{"compound": "adsorbate-free Ge(100) with buckled Ge-Ge dimers in a p(2×2) arrangement", "system": "surface Ge atom (bonded to 3 Ge, and to Cl of the adsorbate; 0.5 Å below the adsorbate-free surface's top heavy atom; one of 2 alike) beside the adsorbed product of the step MoO2Cl* → MoO2* + Cl* (earlier: MoO2Cl2 dissociates at its bond to Cl), coverage 0.78 per nm²", "method": "PBEsol ΔSCF on r2SCAN+rVV10 geometries", "remark": "its lab check passed, but had no case like this; a 3p hole stands in for the 3d one; the product may have lower forms", "BE(Ge 3d5/2) relative to E_vac of the surface prior to adsorption (single-line experimental calibration) [eV]": 34.29, "binding energy offset of the germanium 3d5/2 photoemission peak from the substrate's own peak [eV]": 0.46}
{"compound": "(100)-oriented Si0.5Ge0.5 with a bare surface (tilted dimers, p(2×2) superstructure)", "system": "surface Ge atom (bonded to 2 Si and Ge, and to Si of the adsorbate; 0.5 Å below the adsorbate-free surface's top heavy atom) beside reacted Si2Cl6 (split into Cl5Si2 (on Ge) and Cl (on Si)), coverage 0.82 per nm²", "method": "HSE06 ΔSCF on r2SCAN+rVV10 geometries", "remark": "its lab check passed, but had no case like this; one random arrangement of the alloy; a 3p hole stands in for the 3d one; other products may be lower", "BE(Ge 3d5/2) relative to E_vac of the surface prior to adsorption (single-line experimental calibration) [eV]": 34.24, "binding energy offset of the germanium 3d5/2 photoemission peak from the substrate's own peak [eV]": 0.30}